## monoclinic ordered MgSi0.5Ge0.5O3 [C2/m, monoclinic]
DFT-HSE06 results
average distance between Si and its 6 nearest neighbours: 1.809 Å
average distance between Ge and its 6 nearest neighbours: 1.889 Å

## triclinic ordered Si0.5Ge0.5Se2O6 [P-1, triclinic]
DFT-r2SCAN results
average distance between Si and its 6 nearest neighbours: 1.787 Å